Calculated properties

r²SCAN+rVV10 predicts that Rh3SbTe (Cmcm) has a volume of 18 Å³/atom.

DFT (r2SCAN) gives ReUB3 (P63/mmc, #194) a formation energy of -0.6 eV/atom.

r²SCAN, of the electrons alone, at long wavelengths predicts that BaZnO2 (barium zincate) (P3121, #152) has a birefringence of 0.011 and a refractive index of 1.968.

derived from HSE06, and from the study of doping limits (r²SCAN, against HSE06's band edges) predicts that BaLiB3S6 (Cc, #9) has a span between the two doping limits of 1.50 eV.

r²SCAN+rVV10 predicts that a (110) slab of B-site ordered inverse spinel nickel ferrite (P4122, #91) (remark: about 0.5 eV more on a face of like energy) has a semilocal ionisation energy of 5.44 eV and a semilocal electron affinity of 4.39 eV.

r²SCAN+rVV10 gives a (110) slab of Ruddlesden-Popper ZrSr2O4 a surface energy of 1.1 J/m2.

the study of a defect (r²SCAN, along one configuration coordinate) gives Ni_Cu in VCu3Ba2S6 (C2/c, #15) a defect's Huang-Rhys factor of 9.0 and a room-temperature width of the acceptor's emission band of 0.28 eV.

r²SCAN+rVV10 predicts that Zn2(BO3)(OH) (P21) has a volume of 11 Å³/atom.

r²SCAN+rVV10, harmonic gives Mo2ThGe2C (P4/mmm, #123) a lowest optical phonon at Γ (negative if imaginary) by r2SCAN of 110 cm⁻¹, a highest phonon at Γ without the LO shift by r2SCAN of 516 cm⁻¹, a lowest phonon among the waves that double the cell (negative if imaginary) by r2SCAN of -125 cm⁻¹, a most imaginary phonon (negative, or 0 if there is none) by r2SCAN of -125 cm⁻¹ and a top of the phonon spectrum by r2SCAN of 677 cm⁻¹.

the study of a defect (r²SCAN, against HSE06's band edges, with one trapped carrier's self-interaction removed) predicts that F on O's site in Zr5Ti7O24 (Pc) has a defect's formation energy in mid-gap, under the growth that favours it of -1.25 eV.

r²SCAN+rVV10 gives NdVO4 (neodymium vanadate) (I41/amd, #141) a bulk modulus of 133 GPa.

DFT (r2SCAN) predicts that Sr4Ba3O7 (Immm, #71) has a density of 5.46 g/cm³, an energy above competing phases of 36 meV/atom and a cohesive energy of 5.22 eV/atom.

DFT (r2SCAN) predicts that the (211) surface of ZrZn (Pm-3m) has a work function of 3.8 eV.

DFT (r2SCAN) gives AgBi5Nb4O18 (Cm) a formation energy of -2.1 eV/atom.

r²SCAN+rVV10 gives wurtzite aluminum nitride (P63mc, #186) a density of 3.28 g/cm³, an energy above competing phases of -1654 meV/atom and a cohesive energy of 5.95 eV/atom. Experiment gives it a density of 3.25 g/cm³ (ceramic) and a cohesive energy of 5.8 eV per atom (wurtzite).

DFT (r2SCAN) gives Al3RuTh2 (P63/mmc, #194) a bulk modulus of 109 GPa.

HSE06 with spin-orbit coupling where it matters, averaged at 300 K, over all directions gives SnBeAg2S4 (I-4, #82) a mean hole mass in HSE06 of 1.21 mₑ.

DFT (r2SCAN) predicts that GaCo4Fe2Si (R-3m, #166) has a bulk modulus of 222 GPa.

DFT (r2SCAN) predicts that Zn2Cu6Ge (P-1, #2) has a volume of 12 Å³/atom.

DFT (r2SCAN) gives the (10-10) surface of ThMn3Al2 (P6/mmm) (remark: on the ThMn side of (10−10), nearest to Mn) a barrier to splitting gaseous N2 in r2SCAN of 0.13 eV.

the study of a defect (r²SCAN+rVV10, against HSE06's band edges) gives Fe_i in PtS2 (platinum disulfide) (P-3m1, #164) a defect's formation energy in mid-gap, under the growth that favours it of 1.63 eV and an interstitial's formation energy in mid-gap, from its element of 0.51 eV.

hybrid DFT (HSE06) predicts that Ti3La2O9 (C2/m, #12) has a computed band gap of 3.6 eV.

DFT (r2SCAN) predicts that a (001) slab of In2Tm13 (C2/m, #12) has a surface energy of 1.1 J/m2.

DFT (r2SCAN) predicts that PrTcAl (Imma) has a volume of 20 Å³/atom.